We ran r2SCAN on trigonal Al6Cu2CoRu (P3m1) and found that its density of states within about 0.2 eV of the Fermi level is 0.336 states/eV per atom. When SrMnInP (P4/nmm) is calculated with EV93, the density of states within about 0.2 eV of the Fermi level is 0.713 states/eV per atom, the spin polarisation near the Fermi level is -3.87 % and the largest spin moment on one atom is 3.630 μB. When MgCuSb (P63/mmc) is calculated with vdW-DF-cx, the density of states within about 0.2 eV of the Fermi level is 0.131 states/eV per atom. When tetragonal PbGaRh2Y (P4/nmm) is calculated with r2SCAN, the density of states within about 0.2 eV of the Fermi level is 0.629 states/eV per atom. We ran PBEsol on Ti4RuAu (P4/mmm) (+3.6% uniaxial strain along [001], other dimensions held) and found that its density of states within about 0.2 eV of the Fermi level is 0.604 states/eV per atom and its uniaxial stress, positive in tension is 6.684 GPa. We ran r2SCAN on trigonal NiIr2 (P-3m1) and found that its density of states within about 0.2 eV of the Fermi level is 1.173 states/eV per atom and its mean Fermi velocity is 4.296 10⁵ m/s. When orthorhombic RhCaO3 (Cmcm) is calculated with r2SCAN, the density of states within about 0.2 eV of the Fermi level is 0.273 states/eV per atom, the spin polarisation near the Fermi level is -99.11 % and the largest spin moment on one atom is 0.583 μB. We ran PBEsol+SOC on VCuGa2 (P4/mmm) and found that its density of states within about 0.2 eV of the Fermi level is 0.353 states/eV per atom.